DFT results

When Sc₄SBr₆ (space group Pbam, No. 55) is calculated with r²SCAN+rVV10, the Fermi-level density of states is 0.32 per eV per atom.

We ran r2SCAN on Nb₂Ni₉Au (space group P4/mmm, No. 123) and found that its main component Vzz of the EFG tensor at Nb is 0.71 ×10²¹ V/m², its asymmetry parameter η of the Nb EFG tensor is 0.00, its unsigned quadrupole coupling constant (QCC) of Nb is 5.49 MHz and its maximum niobium nuclear quadrupole resonance (NQR) frequency is 0.915 MHz.

We ran r²SCAN+rVV10 on Ag₃RuBr₆Cl₂ (space group C2/m, No. 12) and found that its dNN(Ru–Br) is 2.48 Å and its dNN(Ag–Cl) is 2.53 Å.

We ran r2SCAN on RbZn₃(CO₃)₄ (space group R32, No. 155) and found that its Fermi-level density of states is 0.29 per eV per atom.

We ran r²SCAN+U on Rb₃Ni₂PaO₆ (space group C2/m, No. 12) and found that its magnetic moment at the Ni site is 1.71 Bohr magnetons.

We ran r2SCAN on BiPdO₃ (space group P2₁/m, No. 11) and found that its distance to the convex hull is 49 meV/atom, its atomisation energy per atom is 3.88 eV/atom, its crystallographic density Dx is 9.34 g/cm^3 and its energy of formation including the spin-orbit interaction is -0.804 eV/atom.

When C₇H₇BrOS (space group P2₁2₁2₁, No. 19) is calculated with r²SCAN+rVV10, the V/N is 11.7 Å^3/atom.

When Cs₂V₄O₉ (space group I4̄2d, No. 122) is calculated with r²SCAN+U shifted to the HSE06 gap, the direct absorption onset at α = 1 μm⁻¹ is 3.79 eV, the theoretical absorption onset relative to the band gap is 0.00 eV, the direct absorption onset at α = 10 μm⁻¹ is 4.31 eV, the α at 589 nm (direct transitions only) is 0.00 per μm and the theoretical maximum power conversion efficiency of a 0.5 μm thick solar cell from direct absorption is 0.2 %.